Formula; Space group; Functional; net magnetic moment μ [μB/atom]
Ta2PbO6; No. 62; r2SCAN; 0.00
NiTiP2; No. 62; r2SCAN; 0.00
Ba3Te4O11; P-1; r2SCAN; 0.00
Sr2AgScO4; P4/mmm; r2SCAN; 0.00
La4S2Cl3; No. 164; r2SCAN+rVV10; 0.00
Nb2LaGe2; No. 139; r2SCAN; 0.00
ordered Mg0.2Hg0.8Te; No. 119; r2SCAN; 0.00
InGe2SbTe5; No. 156; r2SCAN+rVV10; 0.00
AlSe; No. 160; rev-vdW-DF2; 0.00
InHf4N; No. 10; PBEsol; 0.00
Al5Bi3O12; No. 230; PBE0; 0.00
Ca6Pt5; Immm; r2SCAN; 0.00